| crystal | symmetry | case | method | result |
|---|---|---|---|---|
| L12 Fe3Ni | - | - | PBE | net magnetization 1.78 Bohr magnetons per atom |
| NaLiSc2Te4 (sodium lithium scandium telluride) | P4/mmm, tetragonal | neutral point defect v_Li, 32-atom simulation cell | PBE | mean outward NN displacement Δr around the defect 0.002 Å; displacement d_max of the most displaced host atom 0.093 Å |